Simulation summary

| Compound | Case | Functional | Remark | Result |
|---|---|---|---|---|
| amorphous In-Ga oxide (In:Ga = 1:5) | Ga atom (bonded to 4 O and 1 H; to 4 O without the defect; 2.04 Å from the defect) at an O vacancy holding one H (charge -1; as H on metal; the missing O was bonded to 3 Ga; nearest metals Ga at 2.1 Å, Ga at 2.2 Å, Ga at 2.3 Å, Ga at 3.1 Å and Ga at 3.7 Å) | DFT-r2SCAN | such values missed their lab check; a learned potential made the glass; metals trap two of the electrons, and in HSE06 such forms are almost never as stable as charge +1; includes a lasting rearrangement of the glass | C_Q(⁷¹Ga) 19.1 MHz; asymmetry parameter η of the electric field gradient tensor 0.86 |
| low-density non-crystalline InGaZnO4 (mass density 5.53 g/cm³) | Ga atom (bonded to 4 O at 1.82 to 1.87 Å) (the 2nd highest in coupling of 3 such), non-defective cell, melt-quench realization 1 | HSE06 on r2SCAN geometries | such values missed their lab check; a learned potential made the glass | C_Q(⁷¹Ga) 13.1 MHz |
| amorphous Ga2O3 | Ga atom (neighbours O at 1.79, 1.85, 1.94 and 2.07 Å; nearest metal Ga at 3.01 Å; 2.43 Å from the defect) at an O vacancy (charge +2; the missing O was bonded to 3 Ga; nearest metals Ga at 2.4 Å, Ga at 2.5 Å, Ga at 2.6 Å, Ga at 3.5 Å and Ga at 3.5 Å) | DFT-r2SCAN | such values missed their lab check; a learned potential made the glass; includes a lasting rearrangement of the glass | C_Q(⁷¹Ga) 53.5 MHz; asymmetry parameter η of the electric field gradient tensor 0.61 |
| amorphous 1:4:1 indium-gallium-zinc oxide | Ga atom (bonded to 5 O; 3.49 Å from the defect) at an O vacancy holding one H (charge -1; as H on metal; the missing O was bonded to 1 In and 2 Ga; nearest metals Ga at 1.4 Å, In at 1.9 Å, Ga at 2.1 Å, In at 3.4 Å and Ga at 3.5 Å) | HSE06 on r2SCAN geometries | such values missed their lab check; a learned potential made the glass; metals trap two of the electrons, and in HSE06 such forms are almost never as stable as charge +1 | C_Q(⁷¹Ga) 11.1 MHz |
| amorphous 1:3:2 indium-gallium-zinc oxide | Ga atom (bonded to 5 O; 2.76 Å from the defect) at interstitial H (charge +1; as a hydroxyl; nearest metals Zn at 2.4 Å, Zn at 2.5 Å, Ga at 2.6 Å, Zn at 2.7 Å and In at 2.7 Å) | HSE06 on r2SCAN geometries | such values missed their lab check; a learned potential made the glass | C_Q(⁷¹Ga) 17.2 MHz |
| amorphous In-Ga-Zn oxide (In:Ga:Zn = 2:1:1) | Ga atom (bonded to 4 O; 2.81 Å from the defect) at interstitial H (charge +1; as a hydroxyl; nearest metals Ga at 2.3 Å, In at 2.4 Å, Ga at 2.5 Å, Ga at 2.8 Å and In at 3.0 Å) | DFT-r2SCAN | such values missed their lab check; a learned potential made the glass | C_Q(⁷¹Ga) 19.9 MHz; asymmetry parameter η of the electric field gradient tensor 0.48 |
| amorphous 1:2:1 indium-gallium-zinc oxide | Ga atom (bonded to 5 O at 1.87 to 2.00 Å), non-defective cell, melt-quench realization 3 | HSE06 on r2SCAN geometries | such values missed their lab check; a learned potential made the glass | C_Q(⁷¹Ga) -10.3 MHz |
| amorphous In-Ga-Zn oxide (In:Ga:Zn = 4:2:3) | Ga atom (bonded to 5 O; to 4 O without the defect; 3.23 Å from the defect) at an O vacancy holding one H (charge -1; as H on metal; the missing O was bonded to 3 In and 1 Zn; nearest metals In at 2.2 Å, In at 2.2 Å, Zn at 2.3 Å, In at 2.3 Å and Ga at 3.2 Å) | LAK on r2SCAN geometries | such values missed their lab check; a learned potential made the glass; it may ionize in a larger cell; metals trap two of the electrons, and in HSE06 such forms are almost never as stable as charge +1 | C_Q(⁷¹Ga) 17.6 MHz |
| amorphous gallium zinc oxide with an atomic Ga:Zn ratio of 5:1 | Ga atom (bonded to 5 O at 1.84 to 2.04 Å), non-defective cell, melt-quench realization 2 | DFT-r2SCAN | such values missed their lab check; a learned potential made the glass; the sign means little, as η is near 1 | C_Q(⁷¹Ga) -8.5 MHz; asymmetry parameter η of the electric field gradient tensor 0.90 |
| amorphous 2:2:1 indium-gallium-zinc oxide | Ga atom (bonded to 4 O; 3.45 Å from the defect) at interstitial H (charge -1; as a hydroxyl; nearest metals Ga at 2.7 Å, In at 2.7 Å, In at 2.8 Å, In at 2.9 Å and In at 3.1 Å) | DFT-r2SCAN | such values missed their lab check; a learned potential made the glass; metals trap two of the electrons, and in HSE06 such forms are almost never as stable as charge +1; the sign means little, as η is near 1 | C_Q(⁷¹Ga) 16.5 MHz; asymmetry parameter η of the electric field gradient tensor 0.92 |